When Br₂Cl₄TcV (C2) is calculated with r2SCAN+rVV10, the magnetic moment is 0.00 μ_B/atom.